r²SCAN gives the (111) surface plane of Ru2NbIn (No. 225) (outermost layer Ru, subsurface Nb) a work function φ of 4.3 eV. r²SCAN predicts that the (010) surface plane of ScAu3 (No. 59) (outermost layer 2 Au, subsurface ScAu) has a work function φ of 5.0 eV. r²SCAN gives the (100) surface of Ni5Sb2 (C2/m) (ending in half a plane of Ni over NiSb, NiSb, 2 Ni and 2 Ni) a work function φ of 4.4 eV. r²SCAN predicts that the (001) surface of Sr3Ag4In4 (Immm) (ending in half a plane of SrAg2 over Sr) has a work function φ of 3.1 eV. r²SCAN gives the (10-11) surface plane of Zr6ON (No. 148) (outermost layer O, subsurface Zr) a work function φ of 3.4 eV. r²SCAN gives the (100) surface of BaTi2As2O (P4/mmm) (ending in half a plane of TiAs2 over BaTiO) a work function φ of 3.9 eV. r²SCAN predicts that the (101) surface plane of D022 VPd3 (outermost layer Pd, subsurface Pd and V) has a work function φ of 4.6 eV. r²SCAN gives the (0001) surface plane of Ba3Rh2RuO9 (No. 160) (outermost layer a half layer of O, subsurface Ru) a work function φ of 5.9 eV. r²SCAN gives the (10-11) surface plane of C14 YOs2 (outermost layer YOs, subsurface Y) a work function φ of 3.0 eV. r²SCAN gives the (101) surface of Rh2CoSn (I4/mmm) (ending in Rh over Co) a work function φ of 4.6 eV. r²SCAN predicts that the (100) surface plane of Sm3Ru (No. 62) (outermost layer 2 Sm, subsurface Ru) has a work function φ of 2.7 eV. r²SCAN gives the (103) surface plane of ThCr2Si2-type SrCo2P2 (No. 139) (outermost layer Co, subsurface P) a work function φ of 3.6 eV. r²SCAN gives the (20-1) surface plane of Y2Cr2Si2C (No. 12) (outermost layer Y, subsurface C) a work function φ of 2.5 eV. r²SCAN predicts that the (0001) surface of V10Si6C (P-31m) (ending in 2 V over V3Si3) has a work function φ of 3.5 eV. r²SCAN predicts that the (10-110) surface plane of Hf4TaC5 (No. 166) (outermost layer Hf4TaC5, subsurface Hf4TaC5) has a work function φ of 3.8 eV. r²SCAN gives the (101) surface plane of SmPdAl (No. 62) (outermost layer Sm, subsurface Pd) a work function φ of 2.9 eV. r²SCAN gives the (0001) surface of Hf6NiSb2 (P-62m) (ending in Hf3Ni over Hf3Sb2) a work function φ of 3.5 eV. r²SCAN predicts that the (10-11) surface plane of TmFe4B (No. 191) (outermost layer Fe, subsurface Fe and 2 Fe) has a work function φ of 4.2 eV. r²SCAN gives the (0001) surface plane of Sc7P3 (No. 186) (outermost layer 3 P, subsurface 3 Sc) a work function φ of 3.6 eV. r²SCAN gives the (10-10) surface plane of Y3AgAu2In3 (No. 189) (outermost layer a half layer of YAgIn, subsurface In) a work function φ of 3.9 eV. r²SCAN gives the (110) surface plane of La2MgCu2 (No. 127) (outermost layer a half layer of Mg, subsurface La) a work function φ of 3.2 eV. r²SCAN gives the (001) surface plane of Ta4CoP (No. 124) (outermost layer 4 Ta, subsurface CoP) a work function φ of 4.5 eV. r²SCAN predicts that the (110) surface plane of MnPt5 (No. 12) (outermost layer a half layer of Pt, subsurface Mn) has a work function φ of 4.6 eV. r²SCAN predicts that the (001) surface plane of RhIn3 (No. 136) (outermost layer In, subsurface RhIn) has a work function φ of 4.4 eV.